r2SCAN on r2SCAN+rVV10 geometries gives a surface Zr atom (bonded to 4 O and 2 F, and to Cl of the adsorbate; 0.9 Å below the adsorbate-free surface's top heavy atom) beside reacted SiMe3Cl (split into C3H9Si (on O) and Cl (on Zr)) on fluorine-terminated m-ZrO₂(001) with a bridging F density of 7.5 nm⁻² (θ = 0.93 nm⁻²) (remark: other products may be lower) a Bader charge of Zr (ground state) of 2.68 e and a Bader charge of Zr (with the core hole, counting its charge) of 2.70 e.
r²SCAN predicts that a pair made of a substitutional zirconium impurity at the scandium site and a substitutional zirconium impurity at the scandium site in cubic Sc₂O₃ (Ia3̄) (charge 0, on the Sc site with 6 O at 2.08 to 2.16 Å, atom: Zr with 6 O at 2.07 to 2.31 Å, part of the defect) has a Bader charge of Zr (ground state) of 2.19 e.
r2SCAN on r2SCAN+rVV10 geometries gives a Zr atom (in a molecule with no bond to the surface; bonded to 3 N and 5 C) of intact adsorbed ZrCp(NMe2)3 on β-Si3N4(0001) with 6.0 NH2 and 6.0 NH per nm² (coverage 0.67 per nm²) a Bader charge of Zr (ground state) of 2.27 e, a Bader charge of Zr (with the core hole, counting its charge) of 2.13 e and an adsorbate's gain of Bader electrons with the core hole (which overstates the charge transfer) of 0.06.